DFT (r2SCAN) predicts that B-site Ge (Ge$_{B}$) in rhombohedral Ag$_{2}$B$_{2}$MnO$_{6}$ [No. 148] (on 1 of 8 sublattice sites) has a calculated widest gap near the Fermi level of 0.974 eV and a calculated gap between filled and empty levels of 0.974 eV.

hybrid DFT (HSE06) gives a neutral Mg-site vacancy (V$_{Mg}$) in rhombohedral MgZn$_{2}$WO$_{6}$ [No. 146] (40-atom simulation cell) a calculated widest gap near the Fermi level of 3.359 eV, a calculated gap between filled and empty levels of 0.746 eV, a net spin moment of the cell of 2 μB and a largest spin moment on one atom of 0.379 μB.

PET-OMat-S (machine-learned potential) predicts that MgSc2Ge2 [P4/mbm] has a lowest optical phonon at the zone centre (negative if imaginary) of 127.5 cm⁻¹.

DFT (PBEsol) gives N-site O (O$_{N}$) (next to 2 In, 3 Sc and 1 Y) in monoclinic Y$_{3}$Sc$_{2}$InN$_{6}$ [No. 8] (on 1 of 12 sublattice sites) a substitution energy of -2.87 eV.

DFT (PBEsol) gives MgHf2Zr [P4mm] a formation energy of 0.02 eV/atom.

DFT (r2SCAN) gives Mg-site Cu (Cu$_{Mg}$) in cubic Mg$_{4}$Rh$_{7}$As$_{6}$ [No. 229] (on 1 of 8 sublattice sites) a substitution energy of 1.76 eV.

DFT (r2SCAN) gives Mo-site Ta (Ta$_{Mo}$) in rhombohedral Cs$_{3}$MoO$_{3}$F$_{3}$ [No. 146] (on 1 of 4 sublattice sites) a net spin moment of the cell of 1 μB and a largest spin moment on one atom of 0.333 μB.

DFT (r2SCAN) gives V substituting for Ti (site 2 of 2) in D024 TiPt3 [P63/mmc] (1 in 8) a substitution energy of 1.74 eV.